DFT results

[DD-PBE0 on HSE06 geometries] w-aluminum nitride, substitutional C impurity at the N site next to a substitutional C impurity at the N site, charge +3, spin 1/2, about Cs symmetry, nucleus: Al with 3 N at 1.81 to 2.19 Å, 2 C at 1.93 to 2.24 Å and 2 Al at 2.61 Å, 2.24 Å from the atom with the most spin (remark: the sign means little, as η is near 1): aluminum-27 nuclear quadrupole coupling eQV_zz/h = -20.0 MHz
[DFT-HSE06] alpha-Al2O3 in R-3c, Ge on Al's site next to Si on Al's site, charge +1, spin 1/2, about C1 symmetry, nucleus: Al with 6 O at 1.84 to 2.00 Å, 3.43 Å from the atom with the most spin (remark: this charge is never the stable one): aluminum-27 nuclear quadrupole coupling eQV_zz/h = -3.43 MHz, ηQ = 0.77, atomic spin population (Voronoi partitioning) = 0.003 electrons, atomic s spin population ρs (PAW sphere) = 0.001 electrons, net p-electron spin within the atom's projector augmented-wave sphere = 0.001 electrons, Nd↑ − Nd↓ in the atom's PAW sphere = 0.001 electrons